Calculated properties

| Crystal | Symmetry | Functional | Density of states within about 0.4 eV of the Fermi level [states/eV per atom] |
|---|---|---|---|
| Ba4Rh2AuZn | P-6m2 | r2SCAN meta-GGA | 0.744 |